Simulation summary

amorphous SiO2 on amorphous InGaZnO4, interstitial O (charge +1; spin moment 1 μB; 2.7 Å into the amorphous InGaZnO4 from the interface; nearest its centre are O at 0.0 Å, O at 1.3 Å and In at 2.4 Å) in a stack | PBEsol on HSE06 geometries (remark: atoms' shifts narrowly missed their lab check; one small model of the interface; includes a wider rearrangement of the stack) | initial-state O 1s binding energy shift due to the defect, for a single atom 3.0 Å from the defect centre 0.26 eV | initial-state Zn 2p binding energy shift due to the defect, for a single atom 3.0 Å from the defect centre 0.73 eV | initial-state O 1s binding energy shift due to the defect, for a single atom 3.1 Å from the defect centre 0.26 eV | initial-state Ga 2p binding energy shift due to the defect, for a single atom 3.1 Å from the defect centre 0.00 eV | initial-state O 1s binding energy shift due to the defect, for a single atom 3.2 Å from the defect centre -0.06 eV | initial-state In 3d binding energy shift due to the defect, for a single atom 3.2 Å from the defect centre 0.38 eV
SiO2/4H-SiC(1-100) stack, interstitial C (charge +1; spin moment 1 μB; 1.1 Å into the amorphous SiO2 from the interface; nearest its centre are C at 0.0 Å, O at 1.1 Å and C at 1.3 Å) in a stack | PBEsol on HSE06 geometries (remark: atoms' shifts narrowly missed their lab check; one small model of the interface; includes a wider rearrangement of the stack; atoms move off their sites) | initial-state O 1s binding energy shift due to the defect, for a single atom 1.1 Å from the defect centre 3.04 eV | initial-state C 1s binding energy shift due to the defect, for a single atom 1.3 Å from the defect centre 0.91 eV | initial-state ΔBE(Si 2p) due to the defect (single atom, lower ΔBE of 2 site types 2.6 Å from defect center) 1.01 eV | initial-state Si 2p core-electron binding energy shift (ΔCEBE) induced by the defect on one atom lying 2.6 Å from its centre, the higher in value of 2 classes at that radius 1.11 eV | initial-state O 1s binding energy shift due to the defect, for a single atom 2.7 Å from the defect centre 0.75 eV | initial-state O 1s binding energy shift due to the defect, for a single atom 2.8 Å from the defect centre 0.84 eV
orthorhombic Hf0.5Zr0.5O2 between W(001) electrodes, O vacancy (2.0 Å into the orthorhombic Hf0.5Zr0.5O2 from the electrode's outer plane that the polarization points towards; nearest its centre are W at 2.0 Å, O at 2.1 Å and Hf at 2.2 Å) in a stack | PBEsol on r²SCAN geometries (remark: atoms' shifts narrowly missed their lab check; one small model of the interface) | defect-induced O 1s BE shift without final-state effects (mean of 2 atoms 3.9 Å from the defect center) -0.01 eV | initial-state W 4f binding energy shift due to the defect, for a single atom 3.9 Å from the defect centre -0.04 eV | initial-state Hf 4f binding energy shift due to the defect, for a single atom 4.0 Å from the defect centre -0.24 eV
amorphous Al2O3 on amorphous InGaZnO4, O vacancy with added H (charge +3; 0.4 Å into the amorphous InGaZnO4 from the interface; nearest its centre are H at 0.0 Å, O at 1.0 Å and O at 2.3 Å) in a stack | PBEsol on HSE06 geometries (remark: atoms' shifts narrowly missed their lab check; one small model of the interface; includes a wider rearrangement of the stack; an unsure alignment; atoms move off their sites; the passivant doesn't stay bonded at the defect) | initial-state O 1s binding energy shift due to the defect, for a single atom 2.7 Å from the defect centre 0.50 eV | initial-state Zn 2p binding energy shift due to the defect, for a single atom 2.8 Å from the defect centre 0.63 eV | initial-state Al 2p binding energy shift due to the defect, for a single atom 2.9 Å from the defect centre 0.47 eV | initial-state Al 2p binding energy shift due to the defect, for a single atom 3.0 Å from the defect centre 1.47 eV | initial-state O 1s binding energy shift due to the defect, for a single atom 3.0 Å from the defect centre -0.21 eV | initial-state In 3d binding energy shift due to the defect, for a single atom 3.1 Å from the defect centre 0.46 eV
all-amorphous HfO2-on-Al2O3 stack, O vacancy (charge -2; 0.5 Å into the amorphous HfO2 from the interface; nearest its centre are Al at 1.7 Å, Hf at 1.8 Å and Hf at 2.3 Å) in a stack | PBEsol on HSE06 geometries (remark: atoms' shifts narrowly missed their lab check; one small model of the interface; includes a wider rearrangement of the stack) | initial-state O 1s binding energy shift due to the defect, for a single atom 3.5 Å from the defect centre -0.19 eV | initial-state ΔBE(O 1s) due to the defect (single atom, lower ΔBE of 2 site types 3.7 Å from defect center) -0.18 eV | initial-state O 1s core-electron binding energy shift (ΔCEBE) induced by the defect on one atom lying 3.7 Å from its centre, the higher in value of 2 classes at that radius -0.11 eV | initial-state O 1s binding energy shift due to the defect, for a single atom 3.8 Å from the defect centre -0.45 eV | initial-state Hf 4f binding energy shift due to the defect, for a single atom 3.9 Å from the defect centre -0.21 eV
all-amorphous HfO2-on-In3GaZn2O8 stack, O vacancy with added 2 H (charge +4; 0.7 Å into the amorphous HfO2 from the interface; nearest its centre are O at 0.4 Å, H at 0.7 Å and Zn at 2.0 Å) in a stack | PBEsol on HSE06 geometries (remark: atoms' shifts narrowly missed their lab check; one small model of the interface; includes a wider rearrangement of the stack; the passivant doesn't stay bonded at the defect) | initial-state O 1s binding energy shift due to the defect, for a single atom 5.2 Å from the defect centre 0.58 eV
monoclinic HfO2(001)/amorphous SiO2 stack, interstitial H (charge -1; 4.1 Å into the amorphous SiO2 from the interface; nearest its centre are H at 0.0 Å, Si at 1.5 Å and O at 2.5 Å) in a stack | PBEsol on HSE06 geometries (remark: atoms' shifts narrowly missed their lab check; one small model of the interface) | initial-state O 1s binding energy shift due to the defect, for a single atom 3.5 Å from the defect centre -0.13 eV | initial-state Si 2p binding energy shift due to the defect, for a single atom 3.6 Å from the defect centre -0.05 eV | initial-state Si 2p binding energy shift due to the defect, for a single atom 3.7 Å from the defect centre -0.26 eV | initial-state O 1s binding energy shift due to the defect, for a single atom 3.8 Å from the defect centre -0.09 eV | initial-state O 1s binding energy shift due to the defect, for a single atom 3.9 Å from the defect centre -0.02 eV | initial-state O 1s binding energy shift due to the defect, for a single atom 4.0 Å from the defect centre 0.04 eV
SiO2/Si(001) stack, regular Si-Si bond with added H (charge +1; 0.1 Å into the Si from the interface; nearest its centre are Si at 1.7 Å, Si at 2.0 Å and O at 2.1 Å) in a stack | PBEsol on HSE06 geometries (remark: atoms' shifts narrowly missed their lab check; one small model of the interface; the passivant doesn't stay bonded at the defect; the named bond stays whole, and another breaks) | initial-state O 1s binding energy shift due to the defect, for a single atom 3.1 Å from the defect centre 0.36 eV | initial-state ΔBE(O 1s) due to the defect (single atom, lower ΔBE of 2 site types 3.2 Å from defect center) 0.30 eV | initial-state O 1s core-electron binding energy shift (ΔCEBE) induced by the defect on one atom lying 3.2 Å from its centre, the higher in value of 2 classes at that radius 0.76 eV | initial-state Si 2p binding energy shift due to the defect, for a single atom 3.3 Å from the defect centre 0.34 eV | initial-state Si 2p binding energy shift due to the defect, for a single atom 3.4 Å from the defect centre 0.33 eV | initial-state Si 2p binding energy shift due to the defect, for a single atom 3.5 Å from the defect centre 0.50 eV